With ωB97M-V/SMD//B3LYP-D4 with no outer waters, we obtain for aqueous [Ga(C6H4O2)2(H2O)]⁻ (trigonal bipyramidal, singlet, ligand bound by 4 phenolic O; ligand, in any protonation state: catecholate) a lowest Wiberg bond order from Ga to the ligand's phenolic O of 0.51, a highest Wiberg bond order from Ga to the ligand's phenolic O of 0.55 and a Ga–OH2 Wiberg bond index of 0.34.